We ran DFT-PBEsol on monoclinic SrMoWS6 [C2/c] and found that its electron band mass is 0.42 m₀.